DFT results

crystal; symmetry; theory; remark; ΔH_mix relative to MgCdSe2 (Pc) and MgCdS2 (Pc) [meV atom⁻¹]
MgCdSeS; Pc; PBEsol+D3(BJ); doubtful: it includes the strain energy of another functional's geometry; 25.30